| formula | space group | system | theory | remark | result |
|---|---|---|---|---|---|
| orthorhombic F3 Fe2 O1 | Cmcm, no. 63 | - | GGA-PBE | not the ground state | longest distance from Fe to its first shell of neighbours 2.150 Å |
| CsKFe4As4 | Cmmm | - | GGA-PBE | - | longest distance from Fe to its first shell of neighbours 2.342 Å |
| MnFe2Co | Cmmm | +4.5% biaxial strain in the (100) plane | GGA-PBEsol | - | longest distance from Fe to its first shell of neighbours 2.460 Å; strain normal to the (100) plane -4.380 % |
| RuFe | Cmmm | at 4 GPa | GGA-PBE | - | longest distance from Fe to its first shell of neighbours 3.025 Å; change in volume -1.872 % |
| orthorhombic Fe2 Ni1 Pt1 | Cmmm, no. 65 | ε_biax = -3% in the (010) plane | GGA-PBEsol | - | longest distance from Fe to its first shell of neighbours 2.584 Å; strain normal to the (010) plane 2.873 % |
| monoclinic Fe1 Mn3 P4 | Pm, no. 6 | ε_biax = +1.5% in the (010) plane | GGA-PBE | - | longest distance from Fe to its first shell of neighbours 2.378 Å; strain normal to the (010) plane -2.288 % |
| orthorhombic Fe1 Mo2 | Fmmm, no. 69 | uniaxial strain ∥ [001]: +2% | GGA-PBE | - | longest distance from Fe to its first shell of neighbours 3.127 Å; mean transverse strain -0.536 % |
| FeSn2 | Fmmm | +1% uniaxial strain along [001] | GGA-PBEsol | - | longest distance from Fe to its first shell of neighbours 2.764 Å; mean transverse strain -0.176 % |
| orthorhombic As2 Co1 Fe1 | Pmn2_1, no. 31 | - | GGA-PBEsol | - | longest distance from Fe to its first shell of neighbours 2.884 Å |
| orthorhombic Co3 Fe2 Ni3 | Pmmm, no. 47 | - | GGA-PBE | - | longest distance from Fe to its first shell of neighbours 2.511 Å |
| orthorhombic Co1 Fe1 Ni1 | Imm2, no. 44 | uniaxial strain ∥ [010]: +1% | GGA-PBEsol | - | longest distance from Fe to its first shell of neighbours 2.489 Å; mean transverse strain -0.384 % |
| SrFe2ZrO6 | Imm2 | +1% biaxial strain in the (001) plane | GGA-PBEsol | - | longest distance from Fe to its first shell of neighbours 2.097 Å; strain normal to the (001) plane -0.764 % |
| orthorhombic Cs2 Fe1 Mn1 S4 | Imm2, no. 44 | - | GGA-PBE | not the ground state | longest distance from Fe to its first shell of neighbours 2.217 Å |
| monoclinic Fe1 Ru1 Se2 Te2 | P2/m, no. 10 | ε_biax = +0.5% in the (100) plane | GGA-PBE | doubtful | longest distance from Fe to its first shell of neighbours 2.532 Å; strain normal to the (100) plane -0.362 % |
| orthorhombic FeSe | Cmme, no. 67 | ε_biax = -0.75% in the (001) plane | rVV10 | - | longest distance from Fe to its first shell of neighbours 2.625 Å; strain normal to the (001) plane 0.646 % |
| zuktamrurite (FeP2) | - | ε_biax = +4.5% in the (001) plane | GGA-PBEsol | - | longest distance from Fe to its first shell of neighbours 2.321 Å; strain normal to the (001) plane -1.756 % |